First-principles data

r²SCAN+rVV10 run on C18H18N8NiO2 (P-1) finished: Ni atomic magnetic moment μ(Ni) = 1.65 μB
r2SCAN run on RhNiCa2Si2 (P-4m2) finished: Ni atomic magnetic moment μ(Ni) = 0.41 μB, Rh atomic magnetic moment μ(Rh) = 0.22 μB
r2SCAN run on CuHfSc (P4/nmm) finished: Sc atomic magnetic moment μ(Sc) = 0.38 μB, Hf atomic magnetic moment μ(Hf) = 0.04 μB
r²SCAN+U run on MnMg2F6 (P4_2/mnm) finished: Mn atomic magnetic moment μ(Mn) = 4.25 μB
r2SCAN run on SrBa4 (I4/m) finished: Ba atomic magnetic moment μ(Ba) = 0.06 μB
r²SCAN+rVV10 run on FrAmTe2 (R-3m) finished: Am atomic magnetic moment μ(Am) = 6.23 μB, Te atomic magnetic moment μ(Te) = -0.18 μB
r2SCAN run on Al2Co9V (P4/mmm) finished: V atomic magnetic moment μ(V) = -1.35 μB, Al atomic magnetic moment μ(Al) = -0.07 μB
r2SCAN run on Ga3Fe2Ti3 (P-62m) finished: Ti atomic magnetic moment μ(Ti) = -0.50 μB, Fe atomic magnetic moment μ(Fe) = 1.85 μB, Ga atomic magnetic moment μ(Ga) = 0.03 μB
r2SCAN run on Ga2Co4Y2La (C2/m) finished: La atomic magnetic moment μ(La) = -0.08 μB, Y atomic magnetic moment μ(Y) = -0.11 μB
r2SCAN run on FeZrSi (P4/nmm) finished: Zr atomic magnetic moment μ(Zr) = -0.05 μB, Fe atomic magnetic moment μ(Fe) = 2.58 μB
r²SCAN+U run on CH3CeO7S (P41) finished: Ce atomic magnetic moment μ(Ce) = 0.95 μB
r2SCAN run on SnLa3O3 (C2/m) finished: Sn atomic magnetic moment μ(Sn) = 0.13 μB
r²SCAN+U run on NpInRb2Br6 (P2_1/c) finished: Np atomic magnetic moment μ(Np) = 3.77 μB
r²SCAN+rVV10 run on EuKPS4 (Pnma) finished: Eu atomic magnetic moment μ(Eu) = 6.83 μB
r²SCAN+rVV10 run on VAg3KTe4 (R3m) finished: V atomic magnetic moment μ(V) = 1.44 μB
r²SCAN+U run on PaIn2MnO6 (R3) finished: Mn atomic magnetic moment μ(Mn) = 4.28 μB, Pa atomic magnetic moment μ(Pa) = 0.67 μB
r2SCAN run on Co3Cr4Sc2C3 (C2/c) finished: Sc atomic magnetic moment μ(Sc) = -0.11 μB
r²SCAN+rVV10 run on C24H22CuN4O4 (P-1) finished: Cu atomic magnetic moment μ(Cu) = 0.67 μB
r2SCAN run on Co8Ti (I4/mmm) finished: Ti atomic magnetic moment μ(Ti) = -0.73 μB
r2SCAN run on Ti3Rh2Au (P4/mmm) finished: Rh atomic magnetic moment μ(Rh) = 0.04 μB, Au atomic magnetic moment μ(Au) = 0.05 μB
r²SCAN+U run on CrAg2F6 (P-1) finished: Ag atomic magnetic moment μ(Ag) = -0.09 μB, Cr atomic magnetic moment μ(Cr) = 1.84 μB
r2SCAN run on V2CoAl (I4/mmm) finished: Co atomic magnetic moment μ(Co) = 0.98 μB
r2SCAN run on Pu2MnN2Te2 (C2/m) finished: Mn atomic magnetic moment μ(Mn) = 3.51 μB, Pu atomic magnetic moment μ(Pu) = 3.93 μB, N atomic magnetic moment μ(N) = -0.20 μB, Te atomic magnetic moment μ(Te) = -0.11 μB
r2SCAN run on AlCuFe2 (I4/mmm) finished: Fe atomic magnetic moment μ(Fe) = 2.67 μB, Cu atomic magnetic moment μ(Cu) = 0.04 μB, Al atomic magnetic moment μ(Al) = -0.10 μB
r2SCAN run on MnNi12In3 (P4/mmm) finished: Mn atomic magnetic moment μ(Mn) = 3.56 μB
r²SCAN+U run on NpAg2BaBr8 (P-1) finished: Np atomic magnetic moment μ(Np) = 3.00 μB
r²SCAN+U run on BaCeCl5 (C2/c) finished: Ce atomic magnetic moment μ(Ce) = 0.99 μB
r2SCAN run on Sr4ZnIn2 (R-3m) finished: Zn atomic magnetic moment μ(Zn) = -0.07 μB, In atomic magnetic moment μ(In) = 0.27 μB
r2SCAN run on Al8Fe9Y2 (R-3m) finished: Y atomic magnetic moment μ(Y) = -0.27 μB
r²SCAN+U run on U2Ba3O7 (C2) finished: U atomic magnetic moment μ(U) = 1.64 μB
r2SCAN run on Ni5Co2Cr (Pbam) finished: Cr atomic magnetic moment μ(Cr) = -2.54 μB, Co atomic magnetic moment μ(Co) = 1.88 μB
r²SCAN+U run on Rb2UBr4F2 (C2/m) finished: U atomic magnetic moment μ(U) = 1.59 μB, F atomic magnetic moment μ(F) = -0.04 μB